{"formula": "a C dangling bond (backed by three C, a C on a Si site of the top layer) with added CH3 near the interface of SiO2 on the polar faces of 4H-SiC (model 4)", "case": "1.1 Å into the 4H-SiC from interface 1, the Si face, (0001), of 4H-SiC against SiO2", "xc": "HISS", "remark": "one site in one model; the site was built around H, so may be tight; a lower structure may be missing; its depth differs with its charge; not checked against measurements", "passivation reaction energy (negative if exothermic) exchanging atoms with graphite and H2 molecules (Fermi level at mid-gap of 4H-SiC) [eV]": -1.80, "passivation reaction energy (negative if exothermic) from CH4, releasing 1/2 H2 (Fermi level at mid-gap of 4H-SiC) [eV]": -0.35}